Compound	Symmetry	Functional	net spin moment [μ_B/atom]
Ba2Sr2Pd3	C2/m	DFT-r2SCAN	0.04
Ba3SrZn	P21/m	DFT-r2SCAN	0.00